{"formula": "Cu9Fe9S16", "sg": "P-42m", "case": "(110) surface, ending in half a plane of Cu2Fe2S4 over Cu2Fe2S4 and Cu3Fe3S4", "xc": "r²SCAN", "vacuum work function [eV]": 5.46}
{"formula": "ordered W₀.₇₅Mo₀.₂₅", "sg": "Fm3̄m", "case": "(100) slab, half a layer of WMo termination above 2 W", "xc": "r²SCAN", "vacuum work function [eV]": 3.66}